* Y3Zn2Al3 (Cmcm, orthorhombic), neutral yttrium interstitial (Y_i), 48-atom cell, from the pure elements: OFR2 (remark: doubtful: it includes the strain energy of another functional's geometry) formation enthalpy 1.74 eV
* Ba3Fe2SnO9 (P4/mmm), neutral O vacancy (site 4 of 4), 30-atom cell, from the pure elements: GGA-PBEsol formation enthalpy 1.64 eV
* Nb5Pt4Cu (P4/mmm, tetragonal), neutral antisite platinum on the copper sublattice (Pt_Cu), 40-atom cell, from the pure elements: GGA-PBEsol formation enthalpy -1.56 eV
* LaCu3Ga4 (P4/mmm), neutral Cu vacancy (5-fold site), 32-atom cell, from the pure elements: r2SCAN+SOC (remark: doubtful: it includes the strain energy of another functional's geometry) formation enthalpy 0.86 eV
* TaNbC2 (P-1, triclinic), neutral interstitial hydrogen atom (H_i), 32-atom cell, from the pure elements: GGA-PBEsol formation enthalpy 1.72 eV
* Ca2TiPd3Sb4 (P-4m2), neutral Ca-on-Sb antisite (site 3 of 3), 30-atom cell, from the pure elements: GGA-PBEsol formation enthalpy 3.63 eV
* MgPt2Ga (P63/mmc, hexagonal), neutral gallium vacancy (V_Ga), 32-atom cell, from the pure elements: r2SCAN+SOC (remark: doubtful: it includes the strain energy of another functional's geometry) formation enthalpy 2.62 eV
* SnGe2Si4 (Imm2, orthorhombic), neutral tin vacancy (V_Sn) (next to 2 Ge and 2 Si), 28-atom cell, from the pure elements: r²SCAN formation enthalpy 2.77 eV
* AuCuInSn3 (P3m1, trigonal), neutral gold vacancy (V_Au) (next to 1 Au, 1 Cu and 6 Sn), 36-atom cell, from the pure elements: BEEF-vdW (remark: doubtful: it includes the strain energy of another functional's geometry) formation enthalpy 0.32 eV
* SrPdSn3 (I4mm, tetragonal), neutral palladium vacancy (V_Pd), 25-atom cell, from the pure elements: GGA-PBEsol formation enthalpy 1.50 eV
* Mg3CdZn2Se6 (Cm), neutral Mg vacancy (site 3 of 3), 36-atom cell, from the pure elements: GGA-PBEsol (remark: doubtful) formation enthalpy 4.83 eV
* ZrSn4S2Se8 (P3m1), neutral Se vacancy (site 5 of 8), 45-atom cell, from the pure elements: DFT-LDA (remark: doubtful: it includes the strain energy of another functional's geometry) formation enthalpy 1.25 eV
* BaPtAl2 (Cmcm), neutral Al-on-Pt antisite, 32-atom cell, from the pure elements: MACE-MPA-0 (machine-learned potential) formation enthalpy 2.40 eV
* HfPd9Sn2 (P4/mmm, tetragonal), neutral antisite hafnium on the palladium sublattice (Hf_Pd) (site 1 of 4), 24-atom cell, from the pure elements: r2SCAN+SOC (remark: doubtful: it includes the strain energy of another functional's geometry) formation enthalpy 1.98 eV
* Ti2NbCN2 (I4mm), neutral N vacancy (next to 4 Nb and 2 Ti), 54-atom cell, from the pure elements: HSE (remark: doubtful: it includes the strain energy of another functional's geometry) formation enthalpy 2.09 eV
* Ta6MoC7 (C2/m), neutral Ta vacancy (site 1 of 3), 42-atom cell, from the pure elements: SG4 (remark: doubtful: it includes the strain energy of another functional's geometry) formation enthalpy 4.39 eV